Calculations on the Ag adatom defect in free-standing monolayer WSe$_2$ (2H phase) with r2SCAN+rVV10 yield a most stable charge with Fermi level in mid gap of 0.00 e.
With r2SCAN-D4//ωB97X-D3(BJ), we obtain for the gas-phase dissociation LuMe2 → LuMe + CH3 (remark: not checked against measurements) a bond dissociation energy at 0 K of 2.32 eV.
Calculations on interstitial oxygen in an amorphous Al$_2$O$_3$ stack between TiN(001) electrodes (2.0 Å from the electrode's outer plane at interface 2, 8.6×10¹³ per cm²) with r2SCAN meta-GGA (remark: one site in one model; includes a wider rearrangement of the stack; not checked against measurements) yield a formation energy at the electrode's Fermi level (against O2 molecules) of -4.40 eV.
Calculations on aluminum nitride in P6$_3$mc, hexagonal (wurtzite structure, in biaxial tension in (10-10), equal strains in the plane, free along its normal) with r2SCAN meta-GGA (remark: not checked against measurements) yield an ideal biaxial strength (first peak of the true stress) of 40.6 GPa, an engineering biaxial strain at the peak stress of 16 % and a ratio of the ideal strength to the biaxial modulus of 0.094.
Calculations on F atom elimination from SiHFI$_2$ upon gas-phase electron capture to leave the SiHI$_2$⁻ anion with r2SCAN-D4//ωB97X-D3(BJ) (remark: not checked against measurements) yield a thermochemical threshold energy at 0 K of 3.55 eV.
Calculations on Ar at an interstitial site ($\mathrm{Ar_{i}}$) in tetragonal zirconium dioxide with r2SCAN with HSE06 band edges (remark: a lower state may be missing; the carriers may be the host's own; a further charge may be stable) yield a highest stable charge of 4 e and a lowest stable charge of -1 e.
Calculations on the gas-phase dissociative electron attachment e⁻ + SnMe2(tBu) → SnMe2⁻ + tBu with PBE0-D3(BJ)//ωB97X-D3(BJ) (remark: not checked against measurements) yield a thermochemical threshold energy at 0 K of 0.45 eV.
With PBEsol + harmonic transition-state theory on rescaled r2SCAN geometries and vibrations, we obtain for an additional O atom in a-Ta$_2$N (mean over cells, no tunneling) (remark: not checked against measurements; the glass itself settled at a site, which makes this unsure; a most stable site has a host atom moved to another place, and a lower one may have been missed; for H in metallic glasses such barriers are mostly above the measured ones; a learned potential made the glass; may be off by several orders of magnitude) a log10 of the diffusivity in m²/s (25 °C) of -39.6, a log10 of the diffusivity in m²/s (100 °C) of -33.0 and a log10 of the diffusivity in m²/s (400 °C) of -21.3.
With transition-state theory on rev-vdW-DF2//r2SCAN+rVV10, we obtain for tetrakis(dimethylamido)hafnium adsorbed on a full inhibitor layer of thiophene (bound by thiophene → C4H3S* + ½ H2; 4.7 per nm²), less one molecule per cell, on clean (111) facet of Cu (1.48 nm² cell, gas at 10 Pa) (remark: not checked against measurements; with estimated vibrations) a log10 of the equilibrium fractional coverage by the intact molecule, ignoring reactions (250 °C) of -9.4.
With r2SCAN+rVV10, we obtain for HCOOH adsorbed on amorphous Al2O3 with 7.2 OH per nm² (1.11 nm² cell) (remark: includes a surface proton's move; one patch of a glass that a learned potential made; the slab has a lower form) a shortest distance from the molecule's H to the surface's O of 1.36 Å, a shortest distance from the molecule's O to the surface's H of 1.62 Å, an elongation of the molecule's most stretched O-H bond on adsorption of 12 % and a net Bader charge of the adsorbed molecule of -0.06 e.
Calculations on lone iridium atom on a free-standing one-layer 1T-PtS$_2$ membrane with two S vacancies, one in each face and as near each other as possible with RPBE on r2SCAN+rVV10 geometries (remark: not checked against measurements; the empty opening is metastable; a trap on the path costs more to leave; leaving the opening costs more) yield a barrier to pass through the sheet from where it lands of 1.50 eV.
With ωB97M-V//ωB97X-D3(BJ), we obtain for the gas-phase dissociation PtO(OH) → PtO + OH (remark: not checked against measurements) a bond dissociation energy at 0 K of 3.37 eV.